First-principles data

* monoclinic H4LaNO8S2 (P21/m), holes: r2SCAN + spin-orbit coupling (remark: The holes are so heavy that they may hop rather than move in bands, which the calculation assumes) maximum S²σ/τ at 300 K 7.6 ×10¹⁰ W/(m K² s)